First-principles data

HSE06 gives CoRhMnGe (F-43m) (-1% axial strain in the [111] direction) a calculated energy gap of 0.0 eV.